Simulation summary

At the HSE06 level, SnGeO$_4$ (No. 14) shows a calculated lowest direct band-gap energy E$_{dir}$ of 2.898 eV.